According to DFT (PBE), cubic cadmium selenide [F-43m] (-1% isotropic strain within the (001) plane) has a lowest Γ-point phonon frequency excluding acoustic modes (imaginary reported as negative) of 158.9 cm-1. At the PBE+D3(BJ) level, YTaBr2Cl6 [P1] (+1% uniaxial strain along [001], other dimensions held) (remark: doubtful) shows a directionally averaged hole effective mass (harmonic mean) of 2.481 mₑ.